Crystal & Symmetry & Case & experiment & Method & Remark & Result \\
\hline
Nb3Al & P4/mmm & +1.5% shear strain between [110] and [001] & unstrained Nb3Al (Pm-3n): band gap = 0 eV (a metal, no gap) & r²SCAN-L & - & theoretical band gap 0.00 eV \\
SbS2 & No. 12 & - & - & MGGAC & - & CBM effective mass 0.40 m_e \\
Ni9Pt2Co & No. 164 & +1% (0001) biaxial strain & - & GGA-PBEsol & - & theoretical band gap 0.00 eV \\
Ni7Pt & No. 187 & uniaxial strain ε = +0.5% along [11-20] & - & HSE & doubtful: the cell isn't fully relaxed & theoretical band gap 0.00 eV \\
C24H16S2 & P21/c & at 1.5 GPa & - & SCC-DFTB+LJ (tight binding) & doubtful & harmonic mean of the directional hole effective masses 5.706 m_e \\
ZrPbO3 & No. 167 & - & - & r²SCANh & - & theoretical min. direct gap 3.999 eV \\
Sr2AgO2Br & R-3m & - & - & SOGGA & - & volume per atom 22.5 Å³/atom \\
TaI3Br & No. 12 & - & - & LDA & - & arithmetic mean of the Voigt and Reuss shear moduli 12.48 GPa; isotropic Young's modulus in the Voigt–Reuss–Hill (VRH) scheme 31.91 GPa; polycrystalline Poisson's ratio ν (Hill average) 0.278 \\
GeCl3F3Si & C2/m & at 4 GPa & - & rVV10 & - & volume per atom 19.0 Å³/atom \\
Cd6TeS5 & No. 157 & - & - & PET-OMat-S+D3(BJ) (machine-learned potential) & - & ΔH_f -0.62 eV per atom \\
LuY7C3N & No. 160 & external pressure of 4.5 GPa & - & HSE & - & volume per atom 21.0 Å³/atom \\
MnAu4S4 & No. 121 & - & - & r²SCAN+rVV10 & - & magnetic moment 0.43 μ_B/atom \\